Q: What does DFT-PBEsol give for MgPtIn$_{4}$ (I4/mcm)?
A: The bulk modulus B$_{0}$ is 72 GPa.

Q: What does HSEsol+SOC give for Ba$_{3}$RaTe$_{4}$ (Pm$\bar{3}$m)?
A: The bulk modulus B$_{0}$ is 32 GPa.

Q: What does DFT-PBEsol give for Hf4RhCu (P4/mmm)?
A: The bulk modulus B$_{0}$ is 144 GPa.

Q: What does DFT-PBEsol give for InSnSe$_{3}$ (P$\bar{1}$)?
A: The bulk modulus B$_{0}$ is 25 GPa.

Task: estimate the DFT-PBEsol result for MgSc2Zn (P4mm).
Answer: bulk modulus B$_{0}$ 58 GPa

Q: What does DFT-PBEsol give for Li$_{2}$Cu$_{2}$TiS$_{4}$ (I$\bar{4}$2m)?
A: The bulk modulus B$_{0}$ is 46 GPa.

Q: What does rVV10 give for Sn$_{2}$TeSe$_{6}$ (C2/m)?
A: The bulk modulus B$_{0}$ is 32 GPa.

Q: What does PET-OMat-S (machine-learned potential) give for Hg$_{2}$Zn$_{3}$Se$_{2}$STe$_{2}$ (Cm)?
A: The bulk modulus B$_{0}$ is 45 GPa.

Q: What does MACE-MPA-0 (machine-learned potential) give for La2TiMn3B4 (C222)?
A: The bulk modulus B$_{0}$ is 94 GPa.

Task: estimate the PET-OMat-S (machine-learned potential) result for LuSc$_{5}$Hf$_{2}$N$_{8}$ (Immm).
Answer: bulk modulus B$_{0}$ 208 GPa

Task: estimate the DFT-r2SCAN result for La4AlInO (I4mm).
Answer: bulk modulus B$_{0}$ 54 GPa

Task: estimate the vdW-DF3-opt2 result for tetragonal SiS$_{2}$ (I$\bar{4}$2d).
Answer: bulk modulus B$_{0}$ 31 GPa